First-principles data

[r2SCAN meta-GGA] Nb₂Si (I4/mcm): r2SCAN resistivity of a square wire of width 8 nm at 300 K, including any spin-orbit correction = 41.4 μΩ cm, electron Drude lifetime τD at T = 300 K from r2SCAN, with spin–orbit correction if any = 10.4 fs, r2SCAN Ziman electron-phonon resistivity at 77 K, SOC-corrected where applicable = 6.04 μΩ cm, unscreened plasma frequency (r2SCAN, spin-orbit corrected where applicable) = 3.26 eV, (1/ρ)(dρ/dT) of the phonon-limited resistivity at 300 K in r2SCAN with any SOC correction = 0.373 % per K, ρ_max/ρ_min over directions (r2SCAN, SOC-corrected where applicable) = 1.87
[r2SCAN meta-GGA] Ti₄NbIn₃ (I4/mmm): r2SCAN resistivity of a square wire of width 8 nm at 300 K, including any spin-orbit correction = 68.7 μΩ cm, electron Drude lifetime τD at T = 300 K from r2SCAN, with spin–orbit correction if any = 20.9 fs, r2SCAN Ziman electron-phonon resistivity at 77 K, SOC-corrected where applicable = 8.74 μΩ cm, intraband plasma energy at the r2SCAN level = 2.03 eV, (1/ρ)(dρ/dT) of the phonon-limited resistivity at 300 K in r2SCAN with any SOC correction = 0.366 % per K, ρ_max/ρ_min over directions (r2SCAN, SOC-corrected where applicable) = 1.95